We ran PET-OMAD-S+D3(BJ) (machine-learned potential) on Al2S2Se [Imm2] and found that its ΔH_f is -0.99 eV atom⁻¹.
We ran DFT (PBEsol) on NaClF [I4/mmm] and found that its ΔH_f is -1.78 eV atom⁻¹.
When YSc2InN4 [Cmmm] ((001) in-plane biaxial strain of -0.5%) is calculated with WC, the strain energy E_s is 0.958 meV atom⁻¹ and the avg. in-plane stress (+ = tension) is -2.072 GPa.
We ran DFT (PBEsol) on SrHfO3 [R3c] (same cell size and shape as CaHfO3) (remark: without LO-TO splitting) and found that its top zone-centre optical mode is 872 cm^-1.
We ran r²SCAN+rVV10 on LaRhBiO6 [P312] and found that its mean density of states in a window of roughly ±0.2 eV centred on E_F is 0.390 states/eV per atom, its spin polarisation of the electronic states near the Fermi level is -97.58 % and its maximum site-projected spin moment is 0.565 μB.
We ran EAM (force field) on Ta4W2Mo3 [P-3m1] and found that its frequency of the lowest Γ-point optical mode (negative values denote imaginary frequencies) is 85.40 cm^-1.
We ran SG4 on MgHfN2 [I41/amd] and found that its volume is 11.0 Å3/atom.
We ran r2SCAN meta-GGA on Sn3Pb3Si2 [P3m1] ((0001) in-plane biaxial strain of +1%) and found that its frequency of the lowest Γ-point optical mode (negative values denote imaginary frequencies) is 20.12 cm^-1.
When SbSBr [P3m1] is calculated with DFT-LDA (remark: doubtful: it includes the strain energy of another functional's geometry), the ΔH_f is -0.57 eV atom⁻¹.
We ran r²SCAN+rVV10 on MgHg3SeTe2S [Pm] and found that its ΔH_f is -0.42 eV atom⁻¹.
We ran MACE-MPA-0 (machine-learned potential) on TiAlO3 [R-3] (remark: without LO-TO splitting) and found that its top zone-centre optical mode is 693 cm^-1.
We ran HSE12s+SOC on Ba2MgIn3 [Cm] (at 0.5 GPa) and found that its mean density of states in a window of roughly ±0.2 eV centred on E_F is 0.445 states/eV per atom.
We ran r2SCAN meta-GGA on ScSb2Se4Br [C2/m] and found that its hole effective mass (harmonic mean over directions) is 0.524 m_e and its largest normal-mode wavenumber at the simulation cell's Brillouin-zone center is 253.2 cm^-1.
When ZrTaV4 [F-43m] is calculated with AM05, the calculated band gap E_g is 0.00 eV.
When TiCd2Sn [P4/mmm] (same cell size and shape as TiAu2Sn) is calculated with r2SCAN meta-GGA, the e-ph resistivity at 300 K (I ∥ ab) is 8.291 μΩ-cm, the c-axis electron-phonon resistivity at 300 K is 9.522 μΩ-cm, the electron-phonon coupling strength λ is 0.129 and the electronic mean free path at T = 300 K is 20.65 nm.
When TeS2 [C2] (+3.6% (100) biaxial strain, out-of-plane dimension fixed) is calculated with r²SCAN+D3(BJ), the strain energy E_s is 13.99 meV atom⁻¹ and the avg. in-plane stress (+ = tension) is 2.245 GPa.